formula	symmetry	case	theory	remark	result
LiNi2O4	Imma	temperature: 300, mass of: Li, mass: 23.0	Boltzmann equation in r2SCAN+U, with Li's mass set to 23	without scattering by spins	b-axis κ_L at 300 K (r2SCAN+U, phonon BTE, one element's mass altered) 28.08 W/m·K; lattice thermal conductivity along the c axis at 300 K (BTE, r2SCAN+U, one element's mass altered) 22.30 W/m·K
KCrO2	P63/mmc	temperature: 300, mass of: K, mass: 6.9	Boltzmann equation in r2SCAN+U, with K's mass set to 6.9	without scattering by spins	b-axis κ_L at 300 K (r2SCAN+U, phonon BTE, one element's mass altered) 40.15 W/m·K; lattice thermal conductivity along the c axis at 300 K (BTE, r2SCAN+U, one element's mass altered) 10.06 W/m·K
Cu2V2O7	P-1	temperature: 300, grain: 50, mass of: V, mass: 180.9	Boltzmann equation in r2SCAN+U, with V's mass set to 180.9	without scattering by spins	b-axis κ_L at 300 K (r2SCAN+U, phonon BTE, one element's mass altered) 2.03 W/m·K; lattice thermal conductivity along the c axis at 300 K (BTE, r2SCAN+U, one element's mass altered) 2.08 W/m·K; average lattice thermal conductivity for a grain size of 50 nm at 300 K (BTE, r2SCAN+U, atomic mass of one element changed) 1.68 W/m·K
GaCrTeO6	P42nm	temperature: 300, mass of: Te, mass: 61.0	Boltzmann equation in r2SCAN+U, with Te's mass set to 61	without scattering by spins	b-axis κ_L at 300 K (r2SCAN+U, phonon BTE, one element's mass altered) 25.57 W/m·K; lattice thermal conductivity along the c axis at 300 K (BTE, r2SCAN+U, one element's mass altered) 30.56 W/m·K
Cu2NiSiO5	C2/m	temperature: 300, mass of: Ni, mass: 300.0	Boltzmann equation in r2SCAN+U, with Ni's mass set to 300	without scattering by spins	b-axis κ_L at 300 K (r2SCAN+U, phonon BTE, one element's mass altered) 5.71 W/m·K; lattice thermal conductivity along the c axis at 300 K (BTE, r2SCAN+U, one element's mass altered) 6.75 W/m·K
CrVO4-type VPO4	-	temperature: 300, mass of: V, mass: 300.0	Boltzmann equation in r2SCAN+U, with V's mass set to 300	without scattering by spins	b-axis κ_L at 300 K (r2SCAN+U, phonon BTE, one element's mass altered) 17.95 W/m·K; lattice thermal conductivity along the c axis at 300 K (BTE, r2SCAN+U, one element's mass altered) 15.36 W/m·K
LiNiSnO4	Imma	temperature: 300, grain: 20, mass of: Li, mass: 1.0	Boltzmann equation in r2SCAN+U, with Li's mass set to 1	without scattering by spins	b-axis κ_L at 300 K (r2SCAN+U, phonon BTE, one element's mass altered) 14.80 W/m·K; lattice thermal conductivity along the c axis at 300 K (BTE, r2SCAN+U, one element's mass altered) 12.27 W/m·K; average lattice thermal conductivity for a grain size of 20 nm at 300 K (BTE, r2SCAN+U, atomic mass of one element changed) 4.82 W/m·K
MoI3	P63/mcm	temperature: 300, mass of: I, mass: 79.9	Boltzmann equation in r2SCAN+U+rVV10, with I's mass set to 79.9	without scattering by spins	b-axis κ_L at 300 K (r2SCAN+U, phonon BTE, one element's mass altered) 0.58 W/m·K; lattice thermal conductivity along the c axis at 300 K (BTE, r2SCAN+U, one element's mass altered) 7.52 W/m·K
FeTiSbO6	P42nm	temperature: 300, mass of: Sb, mass: 180.9	Boltzmann equation in r2SCAN+U, with Sb's mass set to 180.9	without scattering by spins	b-axis κ_L at 300 K (r2SCAN+U, phonon BTE, one element's mass altered) 12.43 W/m·K; lattice thermal conductivity along the c axis at 300 K (BTE, r2SCAN+U, one element's mass altered) 13.30 W/m·K
PtVO4	I41md	temperature: 300, mass of: Pt, mass: 50.9	Boltzmann equation in r2SCAN+U, with Pt's mass set to 50.9	without scattering by spins	b-axis κ_L at 300 K (r2SCAN+U, phonon BTE, one element's mass altered) 20.83 W/m·K; lattice thermal conductivity along the c axis at 300 K (BTE, r2SCAN+U, one element's mass altered) 32.86 W/m·K
HfWO4	I41/amd	temperature: 300, mass of: Hf, mass: 12.0	Boltzmann equation in r2SCAN+U, with Hf's mass set to 12	without scattering by spins	b-axis κ_L at 300 K (r2SCAN+U, phonon BTE, one element's mass altered) 16.40 W/m·K; lattice thermal conductivity along the c axis at 300 K (BTE, r2SCAN+U, one element's mass altered) 15.93 W/m·K
La2NiTiO6	P21/c	temperature: 300, mass of: O, mass: 64.0	Boltzmann equation in r2SCAN+U, with O's mass set to 64	without scattering by spins	b-axis κ_L at 300 K (r2SCAN+U, phonon BTE, one element's mass altered) 3.04 W/m·K; lattice thermal conductivity along the c axis at 300 K (BTE, r2SCAN+U, one element's mass altered) 3.31 W/m·K